First-principles data

Rb₂FeAl₃ (P1̄, no. 2) by DFT-r2SCAN -> computed E_gap 0.00 eV